Calculated properties

According to HSE06, a W$_{i}$ center in wurtzite GaN (P6$_3$mc) (charge +2, spin 1, about Cs symmetry, nucleus: Ga with 3 N at 1.87 to 2.09 Å, 1 W at 2.38 Å and 5 Ga at 2.45 to 2.72 Å, part of the defect, 2.38 Å from the atom with the most spin) (remark: the isotropic part lacks core polarization) has an isotropic hyperfine parameter a(⁶⁹Ga) of -278 MHz and a b(⁶⁹Ga) (axial hf term, A∥ = a + 2b) of -6.20 MHz.